{"compound": "La2Au2Ga", "space_group": "P4/mbm", "method": "r2SCAN meta-GGA", "magnitude of CQ(Ga) [MHz]": 8.34, "highest pure quadrupole resonance frequency of gallium [MHz]": 4.17}